Simulation summary

We ran HSE06@PBE on alumotantite (AlTaO₄) (-1% biaxial strain in the (100) plane) and found that its calculated lowest direct band-gap energy E_dir is 5.355 eV.